First-principles data

Cu3Si2B2 in R-3, no spin by r²SCAN → formation energy from the elements 0.17 eV/atom
(20-1) monoclinic Ni3Pd11Sb2 surface in C2/m, No. 12 by r²SCAN → E_vac − EF 4.59 eV